{"formula": "a regular Si-O bond near the interface of amorphous SiO2 on amorphous InGaZnO4 (model 2)", "case": "2.1 Å into the amorphous SiO2 from interface 1, total charge 0, reaction: Si-O + H2 → Si-H + H-O", "xc": "RPBE", "remark": "one path at one site in one model; may include a change elsewhere in the stack; the reactants have a lower arrangement; not checked against measurements", "forward barrier [eV]": 2.23, "reaction energy (final less initial state) [eV]": 1.26}
{"formula": "non-crystalline HfO2", "case": "reaction Hf-O + HCl → Hf-Cl + H-O of one molecule with one Hf-O bond, one typical bond, r = 2.1 Å, θ(Hf–O–Hf) = 110°/118° to it, nearest neighbors of attacked Hf: 7 O, of leaving O: 3 Hf", "xc": "rev-vdW-DF2 on r2SCAN+rVV10 geometries", "remark": "the same calculation in r2SCAN+rVV10 missed its lab check on reaction energies; a learned potential made the glass; other bonds change too; the search is unsure in glasses with a metal; the molecule falls apart with no barrier; the attacked bond doesn't fully break", "reaction energy (from the free gas and the empty glass, negative if favourable) [eV]": 1.66}
{"formula": "fluorine interstitial (F_i) in amorphous In-Zn oxide with In:Zn = 2:1", "case": "fluoride when the charge is -1, with F bonds of 2.04 Å to Zn, 2.25 Å to In and 2.26 Å to a second Zn, Fermi level at the CB minimum, μ_F taken from ½F2", "xc": "r²SCAN", "remark": "a learned potential made the glass; not checked against measurements; one site in one model", "formation energy (charge -1) [eV]": -2.88}
{"formula": "rutile SnO2", "sg": "P42/mnm", "case": "Al on Sn's site, charge 0, spin 1/2, about C2v symmetry, nucleus: Sn with 6 O at 2.06 to 2.09 Å, 4.14 Å from the atom with the most spin, mean of 4 alike", "xc": "DD-PBE0 on HSE06 geometries", "remark": "the isotropic part lacks core polarization", "isotropic ¹¹⁹Sn hyperfine coupling a [MHz]": 11.2, "axial ¹¹⁹Sn hyperfine coupling b (A∥ = a + 2b) [MHz]": -0.39}
{"formula": "one rhodium atom incorporated on the molybdenum sublattice of tetragonal MoSi2 at 5.0 Å below the silicon-terminated (112) face", "xc": "rev-vdW-DF2", "height of Rh above the clean surface's top atoms [Å]": -5.03, "displacement of Rh from the lattice site [Å]": 0.01, "distance from Rh to the nearest Si [Å]": 2.61, "distance from Rh to the nearest Mo [Å]": 3.15, "Bader charge of Rh [e]": -0.73, "largest displacement of a host atom [Å]": 0.17}
{"formula": "P21/c-phase Hf0.5Zr0.5O2 with 6.25% of cation sites La, 3.12% of cation sites Ce and 1.56% of O sites vacant to compensate charge", "case": "no applied stress, one SQS realization with cell contents Zr15Hf14La2CeO63", "xc": "HSE", "mean static permittivity (at fixed strain)": 20.0, "lowest principal static permittivity (at fixed strain)": 17.1, "middle principal static permittivity (at fixed strain)": 20.7, "highest principal static permittivity (at fixed strain)": 22.2}
{"formula": "amorphous In-Ga-Zn oxide (In:Ga:Zn = 2:1:1)", "case": "H atom (of a hydroxyl; nearest O at 0.997 and 1.78 Å; its O has In at 2.10 Å (which has 5 O), In at 2.17 Å (5 O), In at 2.27 Å (6 O)) at interstitial H (charge +1; as a hydroxyl; nearest metals In at 2.4 Å, In at 2.5 Å, Ga at 2.6 Å, In at 2.8 Å and In at 3.0 Å)", "xc": "r²SCAN", "remark": "such values missed their lab check, which had only other elements; a learned potential made the glass", "quadrupole coupling C_Q of ²H [MHz]": 0.201, "field-gradient asymmetry η": 0.10}
{"formula": "H-covered diamond(111)", "case": "neutral Sn atom on C's site, simulation box cross-sectional area: 0.88 nm2", "xc": "r2SCAN+rVV10", "remark": "includes a rearrangement of the surface; its k-points omit Γ, so the gap may be too wide", "highest occupied level of the slab (with Sn in the eighth atomic layer, relative to vacuum) [eV]": -3.19, "lowest unoccupied level of the slab (with Sn in the eighth atomic layer, relative to vacuum) [eV]": -0.59}
{"formula": "gaseous AlCl2(NH2)", "case": "name: amidodichloroaluminium", "xc": "CCSD(T)//ωB97X-D3(BJ)", "vertical ionization energy [eV]": 10.56}
{"formula": "β-Si3N4(0001) with surface densities of 6.0 NH2/nm² and 6.0 NH/nm²", "case": "etch step (*N)SiF3 + HCOOH(g) → *NH + SiF3(OCHO)(g) (HCOOH breaking the last Si-N back bond; once the site has reacted with 2 HF), periodic surface cell, 1.50 nm² in area", "xc": "transition-state theory on ωB97M-V//r2SCAN+rVV10", "remark": "r2SCAN+rVV10 missed its lab check on barriers", "log10 of the rate of crossing the barrier in s⁻¹ (from the gas at 1 Torr, per free site, 25 °C)": -3.9, "log10 of the rate of crossing the barrier in s⁻¹ (from the gas at 1 Torr, per free site, 250 °C)": -2.2, "log10 of the rate of crossing the barrier in s⁻¹ (from the gas at 1 Torr, per free site, 600 °C)": -1.2, "log10 of the rate constant of crossing the barrier in s⁻¹ (from the adsorbed state, 25 °C)": -3.4, "log10 of the rate constant of crossing the barrier in s⁻¹ (from the adsorbed state, 250 °C)": 2.8, "log10 of the rate constant of crossing the barrier in s⁻¹ (from the adsorbed state, 600 °C)": 6.1}
{"formula": "Si(100)-(2×1), with one H on each dimer atom, carrying the product of Si-H* + MoCl5 → Si-MoCl4* + HCl", "case": "reaction MoCl4* + H2 → MoHCl3* + HCl, 1.18 nm² of surface per supercell", "xc": "HSE06-D3(BJ)//r2SCAN+rVV10 with a ωB97M-V cluster correction", "remark": "not checked against measurements", "transition-state energy (relative to the separated reactants) [eV]": 0.81, "reaction energy (from the separated reactants to the adsorbed products) [eV]": 0.52, "reaction energy (from the separated reactants to the separated products) [eV]": 0.71, "desorption energy of the gaseous product [eV]": 0.19}
{"formula": "an isolated pair of neutral Cu and Sr atoms", "case": "lowest electronic state found, classical scattering by the repulsive part of the potential, by centre-of-mass energy", "xc": "scalar-relativistic ωB97M-V", "remark": "not checked against measurements", "momentum-transfer cross section (at 100 eV) [Å²]": 3.86, "momentum-transfer cross section (at 300 eV) [Å²]": 2.41, "momentum-transfer cross section (at 1000 eV) [Å²]": 1.37, "momentum-transfer cross section (at 3000 eV) [Å²]": 0.717}
{"formula": "holes self-trapped as a peroxide in the +2 charge state in amorphous indium gallium oxide (In:Ga atomic ratio 3:1)", "case": "on atoms at most a few Å from an O site at the VB maximum, starting In–O bond distances 2.02/2.05/2.10 Å", "xc": "DD-PBE0", "remark": "a learned potential made the glass; not checked against measurements, and a related check on crystals missed; one site in one model", "transition level below conduction band (+2/0) [eV]": 1.69, "transition level above valence band (+2/0) [eV]": 1.41}
{"formula": "interstitial H near the interface of HfO2/SiO2 on Si(001)", "case": "1.6 Å into the amorphous SiO2 from interface 1, the upper (001) face of Si against SiO2, bonded to 1 Si at charge +1, bonded to 1 Si at charge -1, Fermi level at the VBM of Si, against H2 molecules", "xc": "HISS", "remark": "one site in one model; not checked against measurements", "formation energy (charge -1) [eV]": 1.52}
{"formula": "TiSi2", "sg": "Cmcm", "case": "randomly placed Si atoms on Ti sites, 6.1 per 100 lattice sites, or 18% of the Ti sites", "xc": "GGA-PBEsol", "remark": "many defects may have changed form on relaxing", "root-mean-square displacement of the atoms from their lattice sites [Å]": 0.32, "largest principal strain against the perfect crystal at equal volume (in any cell, uncertain by up to 2 points) [%]": 1.3}
{"formula": "a-GaZnO (Ga:Zn = 1:5)", "case": "H on metal at an O vacancy holding one H (charge +1)", "xc": "HSE06 on r2SCAN geometries", "remark": "such values missed their lab check, which had only other elements; a learned potential made the glass; some sites include a lasting rearrangement of the glass", "size of the quadrupole coupling C_Q of ²H (mean over 6 sites) [MHz]": 0.063, "size of the quadrupole coupling C_Q of ²H (lowest of 6 sites) [MHz]": 0.039, "size of the quadrupole coupling C_Q of ²H (highest of 6 sites) [MHz]": 0.095, "scatter (1σ) of the size of the quadrupole coupling C_Q of ²H (over 6 sites) [MHz]": 0.021}